DFT results

La4B2N5 [C2/m] was studied in r2SCAN, where its daylight through a 10 nm film equals 65 %, its width of hyperbolic range equals 0.48 eV and its mean interband ε2 from 800 to 2500 nm equals 4.1.
YSeF [P4/nmm] was studied in r2SCAN, where its bulk over shear modulus equals 1.90, its longitudinal sound speed equals 5.38 km/s, its transverse sound speed equals 2.99 km/s, its mean sound speed equals 3.33 km/s, its Debye temperature equals 380 K and its minimum lattice thermal conductivity equals 0.93 W/(m K).
YSc3Al8 [R3m] was studied in r2SCAN, where its elastic constant (C11) equals 190 GPa, its elastic constant (C12) equals 41.3 GPa, its elastic constant (C13) equals 45.1 GPa, its elastic constant (C33) equals 186 GPa, its elastic constant (C44) equals 78.4 GPa and its elastic constant (C14) equals 4.8 GPa.
CaAc2Si2 [P4/mbm] was studied in r2SCAN, where its colour CIELAB (L*) equals 76, its colour CIELAB (a*) equals 3, its colour CIELAB (b*) equals 6 and its colour CIELAB (C*) equals 7.